Computed values

otherwise H-covered Si(001)-2×1, reaction Cl* + H* → HCl(g) (recombinative desorption; both atoms leave one Si atom) with both atoms from the first of two neighbouring top atoms that aren't dimerised (SiH-Cl and SiH-H), 2.36 nm² cell
functional: transition-state theory on HSE06-D3(BJ)//r2SCAN+rVV10
remark: r2SCAN+rVV10 missed its lab check on barriers
log10 of the rate constant in s⁻¹ at 400 °C: -5.7
log10 of the rate constant in s⁻¹ at 600 °C: -1.2
log10 of the rate constant in s⁻¹ at 800 °C: 1.6
log10 of the rate constant in s⁻¹ at 1000 °C: 3.6